Calculated properties

| compound | space group | system | functional | result | observed |
|---|---|---|---|---|---|
| AlGa2ScO6 | Cm, No. 8 | +3% biaxial strain in the (001) plane | DFT-LDA | volume 10.9 Å³/atom | - |
| CsLuS2O8 | C2/m | - | GGA-PBE | shortest distance from Cs to its first shell of neighbours 3.307 Å; longest distance from Cs to its first shell of neighbours 3.623 Å | - |
| HfTi3O8 | Cmmm | -1% uniaxial strain along [100] | GGA-PBE | volume 11.1 Å³/atom | - |
| CuAu-ordered GaSb0.5As0.5 | P-4m2, No. 115 | - | r²SCAN | bulk modulus 64 GPa | - |
| Mn3GaN | Pm-3m | - | r²SCAN | density of states within about 0.2 eV of the Fermi level 0.558 states/eV per atom; spin polarisation near the Fermi level -25.80 %; largest spin moment on one atom 3.572 μB | ordered moment 2.34 μB (cubic, for Mn, 4.2 K) |
| LiSbSe2 | Cm, No. 8 | - | GGA-PBE | lowest optical phonon at the zone centre (negative if imaginary) 35.05 cm⁻¹ | - |
| PdPtCoMn | Pmmm, No. 47 | - | GGA-PBE | density of states within about 0.2 eV of the Fermi level 1.135 states/eV per atom; mean Fermi velocity 2.726 10⁵ m/s; spin polarisation near the Fermi level -17.38 %; largest spin moment on one atom 3.264 μB | - |
| AlLaSc2O6 | R3, No. 146 | - | GGA-PBE | calculated band gap 4.21 eV | - |
| NiEr4Mg | F-43m, No. 216 | - | GGA-PBE | formation energy -0.22 eV/atom | - |
| Zn4CuMn3 | Cmmm, No. 65 | - | PET-OMat-S (machine-learned potential) | lowest optical phonon at the zone centre (negative if imaginary) 90.69 cm⁻¹ | - |
| ordered GaP0.5As0.5 | Cmm2, No. 35 | -1% uniaxial strain along [100] | DFT-LDA | hole mass (harmonic mean over directions) 0.139 m_e | - |
| PtSnTe4 | P2/m, No. 10 | -3% biaxial strain in the (010) plane, other dimensions held | rev-vdW-DF2 | energy relative to the unstrained cell 21.32 meV/atom; mean in-plane stress, positive in tension -4.531 GPa | - |